With HISS, we obtain for an N dangling bond (backed by two Al and one Ga) near the interface of Si3N4 on the polar faces of Al0.25Ga0.75N (1.0 Å into the Al0.25Ga0.75N from interface 2, the N face, (000-1), of Al0.25Ga0.75N against Si3N4) (remark: one site in one model; the same calculation in HSE06 failed its lab check on Si and SiC) a 0/-1 trap level above the Al0.25Ga0.75N valence band edge of 1.90 eV.
With r²SCAN, we obtain for V_O defect in the interface region of Al2O3 on Al0.25Ga0.75N(0001) (a-Al2O3/Al0.25Ga0.75N(000-1) N-face, interface 2, 1.1 Å into the a-Al2O3, site bonded to 3 Al) (remark: one site in one model; one charge is only metastable; the glass itself may hold the carrier; the defect moves or rebonds away from this site; the same calculation in HSE06 missed its lab check) a 0/-1 trap level above the Al0.25Ga0.75N valence band edge of 3.31 eV.
With HSE06, we obtain for V_N near the Al0.25Ga0.75N/GaN(0001) interface, with the Al0.25Ga0.75N pseudomorphic (6.2 Å deep in GaN from interface 2, the N-polar (000-1) face of GaN in contact with Al0.25Ga0.75N, 4-fold Ga coordinated) (remark: one site in one model; this method missed its lab check) a +1/0 trap level above the Al0.25Ga0.75N valence band edge of 3.27 eV, an EC − Et (+1/0, Al0.25Ga0.75N) of 0.44 eV, a 0/-1 trap level above the GaN valence band edge of 3.18 eV, an EC − Et (0/-1, GaN) of 0.03 eV, a 0/-1 trap level above the Al0.25Ga0.75N valence band edge of 3.33 eV and an EC − Et (0/-1, Al0.25Ga0.75N) of 0.38 eV.
With HISS, we obtain for an N dangling bond (backed by three Ga) near the interface of SiO2 on the polar faces of Al0.25Ga0.75N (1.1 Å into the Al0.25Ga0.75N from interface 2, the N face, (000-1), of Al0.25Ga0.75N against SiO2) (remark: one site in one model; the same calculation in HSE06 failed its lab check on Si and SiC) a 0/-1 trap level above the Al0.25Ga0.75N valence band edge of 2.40 eV.